Computed values

PBEsol on HSE06 geometries gives Ca_Ga–Mn_Ga in wurtzite GaN (charge 0, spin 3/2, about Cs symmetry, nucleus: Ga with 4 N at 1.93 to 1.95 Å, 3.23 Å from the atom with the most spin, mean of 2 alike) (remark: the isotropic part lacks core polarization) a ⁶⁹Ga isotropic hyperfine coupling of 27.1 MHz and a b(⁶⁹Ga) (axial hf term, A∥ = a + 2b) of 2.01 MHz.
DD-PBE0 on HSE06 geometries gives the point defect K_Ga in beta-Ga2O3 (C2/m) (charge +2, spin 2, on the Ga site with 4 O at a mean 1.84 Å, about C1 symmetry, nucleus: Ga with 6 O at 1.87 to 2.10 Å, 5.26 Å from the atom with the most spin) (remark: a lower, rearranged state exists; the ground state is unsure; the isotropic part lacks core polarization) a ⁶⁹Ga isotropic hyperfine coupling of -25.6 MHz and a b(⁶⁹Ga) (axial hf term, A∥ = a + 2b) of 0.29 MHz.